Computed values

We ran HISS on Au1 Sc4 Se3(010) surface in No. 13 (7.7 Å film) and found that its mean density of states in a window of roughly ±0.2 eV centred on EF is 0.650 states/eV per atom.

We ran r²SCAN on ordered Cd0.4Zn0.6Te0.3S0.1Se0.6 in No. 6 and found that its enthalpy of mixing ΔH_mix from the R3m end members Cd2Zn3S2Se3 and Cd2Zn3Te2Se3 is 13.91 meV per atom.

We ran GGA-PBEsol on a film with its surfaces parallel to the (110) planes of Au1 In1 Mg1 (about 9 Å thick) and found that its mean density of states in a window of roughly ±0.2 eV centred on EF is 0.392 states/eV per atom.

We ran BLYP on Au replacing Ru (Au_{Ru}) in As1 Ge1 Ru2 Sr1 in No. 107 (1 in 10) (remark: doubtful: it includes the strain energy of another functional's geometry) and found that its energy of substitution is 0.54 eV.

We ran PBEsol+DMFT on Al3 Fe2 Pt1 in No. 123 and found that its largest paramagnetic-state d-shell local moment at long times is 0.339 Bohr magnetons, its largest unscreened (instantaneous) d-shell local moment is 1.632 Bohr magnetons and its quasiparticle mass enhancement is 1.437.

When a neutral missing H atom (v_{H}) (site 1 of 2) in Cl1 H3 K4 in No. 65 (48-atom cell) is calculated with r2SCAN+rVV10, the cell spin magnetic moment is 1 Bohr magnetons and the largest atomic spin magnetic moment is 0.024 Bohr magnetons.

We ran HISS on Au4 Ba3 La1 in No. 123 and found that its mean density of states in a window of roughly ±0.4 eV centred on EF is 0.639 states/eV per atom.

We ran r²SCAN on a film with its surfaces parallel to the (11-20) planes of Au4 In1 Mg1 Sc2 (about 12 Å thick ({110} on the underlying cubic axes)) and found that its mean density of states in a window of roughly ±0.2 eV centred on EF is 0.507 states/eV per atom.

We ran r²SCAN on Cd replacing In (Cd_{In}) in Cl5 Cs2 In1 in No. 107 (1 in 4) and found that its lattice parameter along the a axis is 7.680 Å, its c-axis lattice parameter is 9.804 Å, its average distance from the dopant site to its 5 nearest neighbors is 2.510 Å and its change in cell volume per atom is -0.702 %.

When α-NaAlH4(101) surface (13.5 Å film) is calculated with HISS, the computed minimum direct band gap is 6.141 eV.

When the (100) surface of Nb8Ni in I4/mmm (9.6 Å film) is calculated with GGA-PBEsol, the E_vac − EF is 3.78 eV.

When Pt1 S2 Se4 Sn2 in No. 8 is calculated with r2SCAN+D3(BJ), the formation energy is -0.48 eV/atom.

We ran TASK on Cd replacing Bi (Cd_{Bi}) (next to 8 Bi and 4 Sr) in ordered Sr0.5Ca0.5Bi3 in No. 123 (1 in 24) (remark: doubtful) and found that its mean density of states in a window of roughly ±0.4 eV centred on EF is 0.463 states/eV per atom.

We ran HSE on Rh1 Ti2 W1(110) surface in No. 123 (6.6 Å film) and found that its E_vac − EF is 4.54 eV.

We ran HISS on Al4 Fe1 Os1 in No. 26 and found that its mean density of states in a window of roughly ±0.4 eV centred on EF is 0.197 states/eV per atom, its spin polarization near the Fermi level is 22.94 % and its largest atomic spin magnetic moment is 2.597 Bohr magnetons.

When Sr replacing Ca (Sr_{Ca}) in Ca1 Cu4 In1 in No. 216 (1 in 4) is calculated with r2SCAN+SOC, the mean density of states in a window of roughly ±0.4 eV centred on EF is 0.417 states/eV per atom.

When a sheet of Mg2Ga2S2Se3 in P-3m1 (2 layers) is calculated with HSE06+D3, the computed VBM–CBM gap is 1.74 eV.

When MgV2O2F8 in C2/m is calculated with HISS, the computed VBM–CBM gap is 6.41 eV.

We ran HISS on Cu1 S1 Sb1 in No. 62 and found that its computed VBM–CBM gap is 0.95 eV.

We ran HSE on a neutral missing In atom (v_{In}) (site 2 of 2) in As3 B1 Ga1 In1 in No. 1 (24-atom cell) and found that its computed energy of the lowest unoccupied state relative to the highest occupied state is 0.000 eV.

When Ir1 Ni1 O4(110) surface in No. 109 (6.6 Å film) is calculated with GGA-PBEsol (remark: doubtful), the magnetic moment per atom is 0.05 μB/atom.

We ran HSE on Ni5 Pd1 in No. 189 and found that its mean density of states in a window of roughly ±0.2 eV centred on EF is 0.382 states/eV per atom, its spin polarization near the Fermi level is -41.28 % and its largest atomic spin magnetic moment is 0.945 Bohr magnetons.

When As3 P1 Sc8 Se4 in No. 166 is calculated with SevenNet-0 (machine-learned potential), the θD from elastic constants is 318.8 K.

When Cr2 Si3 Ti3 in No. 193 is calculated with r²SCAN, the lattice parameter along the a axis is 7.210 Å and the c-axis lattice parameter is 4.803 Å.